Calculated properties

According to r2SCAN, Cs3AsO (Cm) has a net magnetization of 0.00 μB/atom. According to r2SCAN, Ga2AlP3 (Cmc21) has a net magnetization of 0.00 μB/atom. According to rev-vdW-DF2, Ga8SnO12F4 (C2/m) has a net magnetization of 0.00 μB/atom. According to r2SCAN, Cu4Te5Se (Pmmn) has a net magnetization of 0.00 μB/atom. According to r2SCAN+rVV10, InBrCl2 (Fddd) has a net magnetization of 0.00 μB/atom. At the r2SCAN level, Cu6NbO8 (I422) shows a net magnetization of 0.00 μB/atom. At the r2SCAN+rVV10 level, germanium (Ge) (C2/m) shows a net magnetization of 0.00 μB/atom. According to r2SCAN, La6Cu16Al7 (Fm-3m) has a net magnetization of 0.00 μB/atom. At the r2SCAN level, LaPd5In2 (I4/mmm) shows a net magnetization of 0.00 μB/atom. At the r2SCAN level, LaYRu4Si4 (P4/mmm) shows a net magnetization of 0.00 μB/atom. At the r2SCAN level, Cs2GeTe2S (C2/m) shows a net magnetization of 0.00 μB/atom. According to r2SCAN+D4, Ti4Sb7Se17 (P3) (remark: the magnetic order is undecided) has a net magnetization of 0.08 μB/atom.